A surface Al atom (bonded to 6 Al, and to Cl of the adsorbate; 0.3 Å above the adsorbate-free surface's top heavy atom) beside the adsorbed product of the step SiCl4 → SiCl3* + Cl* on pristine aluminum (111) substrate (areal coverage of 0.91 per square nanometer) was studied in r2SCAN on r2SCAN+rVV10 geometries (remark: the product may have lower forms), where its net Bader charge of the aluminum atom in the ground state equals 0.86 e and its Bader charge of Al with the core hole (hole charge included) equals -0.39 e.
A pair made of a C substitutional on Al and a Cl substitutional on O (C_Al–Cl_O) in α-aluminium oxide (space group R-3c, No. 167) (charge state 0) was studied in r²SCAN, where its net atomic charge from Bader analysis for one Al atom 3.0 Å from the center of the defect equals 2.50 e, its net atomic charge from Bader analysis for one Al atom 3.2 Å from the center of the defect equals 2.52 e, its net atomic charge from Bader analysis for one O atom 3.3 Å from the center of the defect equals -1.64 e, its net atomic charge from Bader analysis for one Al atom 3.4 Å from the center of the defect equals 2.51 e, its net atomic charge from Bader analysis for one Al atom 4.1 Å from the center of the defect equals 2.51 e and its net atomic charge from Bader analysis for one Al atom 4.2 Å from the center of the defect equals 2.51 e.